We ran r²SCAN on an O atom (neighbours Zn at 1.92 Å (which has 4 O), In at 2.01 Å (5 O), In at 2.19 Å (2 O); 3.15 Å from the defect) at an O vacancy holding one H (charge -1; as H on metal; the missing O was bonded to 2 In and 1 Ga; nearest metals Ga at 1.9 Å, In at 2.0 Å, In at 3.1 Å, Zn at 3.1 Å and In at 3.8 Å) in reduced-density amorphous InGaZnO4 (ρ = 4.75 g cm⁻³) (remark: not checked against measurements; a learned potential made the glass; it may ionize in a larger cell; metals trap two of the electrons, and in HSE06 such forms are almost never as stable as charge +1; without the cell's charged background, about 0.2 eV higher per unit of positive charge; with the core hole its sign may differ) and found that its initial-state chemical shift of the O 1s binding energy from its mean in the defect-free film is -0.77 eV and its O 1s binding energy shift without final-state effects, relative to the same atom in the absence of the defect is -0.83 eV.